Calculated properties

r²SCAN predicts that PbZrO4 (lead zirconium oxide) in P2/c, No. 13 has a heat of formation of -2.32 eV atom⁻¹.
r2SCAN+U predicts that K2NiIrO6 in C2/m has a heat of formation of -1.16 eV atom⁻¹.
r2SCAN+rVV10 predicts that MnO(SO4) in C2/c has a heat of formation of -1.58 eV atom⁻¹.
r²SCAN predicts that Ba2AgAuBi2 in P-6m2 has a heat of formation of -0.86 eV atom⁻¹.
PBE gives Li2SnF6 in Immm a heat of formation of -2.73 eV atom⁻¹.
PBE predicts that Er3Nb2B10 (erbium niobium boride) in P6/mmm, No. 191 has a heat of formation of -0.75 eV atom⁻¹.
r2SCAN+U predicts that CsFeRu2O8 (cesium iron ruthenium oxide) in C2/m, No. 12 has a heat of formation of -1.27 eV atom⁻¹.
HSEsol predicts that KLiCd3S4 in R3m has a heat of formation of -0.96 eV atom⁻¹.
r2SCAN+rVV10 gives Ba2ZnF6 (barium zinc fluoride) in I4/mmm, No. 139 a heat of formation of -3.72 eV atom⁻¹.
r2SCAN+D4 predicts that rhodium oxyhydroxide in Pca2_1, No. 29 has a heat of formation of -1.04 eV atom⁻¹.
PBE predicts that Cs2SrSn4 intermetallic in Cmcm, No. 63 has a heat of formation of -0.31 eV atom⁻¹.
PBE predicts that Pu2MgRu intermetallic in I4/mmm, No. 139 has a heat of formation of 0.12 eV atom⁻¹.